First-principles data

* CaRhSi2(131) surface (Cmcm, #63): r2SCAN work function 4.03 eV
* Nb2Ni3Ga(10-11) surface (P63/mmc, #194): r2SCAN work function 3.98 eV
* Sr2IrO4(001) surface (I4/mmm, #139): r2SCAN work function 2.56 eV
* YIr3 (R-3m), (10-14) surface: r2SCAN work function 3.67 eV
* Hf6NiSn2 (P-62m), (10-10) surface, no spin: r2SCAN work function 4.15 eV
* Rh2Ag(01-11) surface (P-3m1, #164): r2SCAN work function 4.86 eV
* La2Ge2Se(01-18) surface (R-3m, #166): r2SCAN+D4 work function 3.23 eV
* Ta3Ni7(11-3) surface (C2/m, #12), no spin: r2SCAN+rVV10 work function 4.91 eV
* Mn5Co6As(132) surface (Cmmm, #65): r2SCAN work function 4.37 eV
* La5IrIn2 (Pbam), (100) surface: r2SCAN+rVV10 work function 2.67 eV
* Li5Mg2Ag5(30-1) surface (C2/m, #12): r2SCAN work function 3.41 eV
* NiMn2Te4 (Fd-3m), (310) surface: r2SCAN work function 5.10 eV
* Li6Au (Cmcm), (221) surface: PBEsol work function 3.05 eV
* GdNi3(01-12) surface (R-3m, #166): r2SCAN work function 3.64 eV
* VRh (Cmmm), (110) surface: r2SCAN work function 4.71 eV
* Zr5GaSn3(10-10) surface (P63/mcm, #193): r2SCAN work function 4.34 eV